PW91 run on hexagonal diamond silicon, (11-20)-oriented surface, 7.6-Å-thick slab passivated with hydrogen finished: calculated smallest valence-to-conduction band gap at the same k-point = 2.138 eV; vs expt.: bulk Si (Fd-3m): smallest direct gap 3.4 eV (298 K, at Γ)
LDA run on TiMo3S4Se4 [#25], neutral Mo antisite on the Se site (Mo_Se) (next to 2 Mo and 1 Ti), 24-site supercell, all Δμ = 0 relative to the elemental phases (remark: doubtful: it includes the strain energy of another functional's geometry) finished: formation enthalpy = 3.4 eV
RPBE run on B2 MgSc, (110)-oriented surface, 7.6-Å-thick slab finished: electronic density of states at the Fermi level N(EF) = 1.360 states/eV per atom
PBEsol run on TlYS2 [R-3m], (11-20) surface, 7.9 Å film finished: surface formation energy = 0.7 J m⁻²
PBEsol run on osmium trioxide [#221], N atom occupying an O lattice site (N_O), 1/24 substitution finished: N(E) within ~0.4 eV of EF = 0.366 states/eV per atom
PBE run on NaSr2LaTi4O12 [P-42m], neutral Ti vacancy, 40-atom cell finished: net spin magnetisation per cell = 4 μ_B, largest local magnetic moment (spin contribution) = 0.397 μ_B
PBEsol run on CoAuSi2 [Pmn21], neutral Au vacancy, 32-atom cell finished: average outward displacement of the defect's nearest neighbors = -0.181 Å, max. displacement of host atoms = 0.508 Å
PBEsol run on AlInO3 [#194], (10-10)-oriented surface, 5.6-Å-thick slab finished: ionization potential = 6.1 eV
TPSS run on YScTaNbO8 [#3] (remark: doubtful) finished: electron effective mass = 2.69 m_e
PBE+D3(BJ) run on α-tin monoxide, neutral native Sn interstitial (Sn_i), cell size N_atoms = 32 finished: N(E) within ~0.4 eV of EF = 0.163 states/eV per atom
HSE06@PBE run on NaTaN2 [#166], (11-20)-oriented surface, 9.3-Å-thick slab finished: calculated smallest valence-to-conduction band gap at the same k-point = 2.618 eV
PBEsol run on Ba2Mg3Zr2Co2 [#10] finished: N(E) within ~0.4 eV of EF = 0.879 states/eV per atom
PBE run on WGeSi [#107] (remark: without LO-TO splitting) finished: highest optical phonon frequency at Γ = 360 cm⁻¹
r²SCAN run on Zr2TiN3 [#139], neutral Zr vacancy (V_Zr), 30-site supercell, all Δμ = 0 relative to the elemental phases finished: formation enthalpy = 2.7 eV
PBE+D3(BJ) run on InGa2Se2S [#8], 2D form, N = 2 layers (remark: doubtful) finished: ionization potential = 5.6 eV
PBEsol run on orthorhombic LaScO3 [Pnma], (001) surface, 5.6 Å film finished: electron affinity χ = 2.1 eV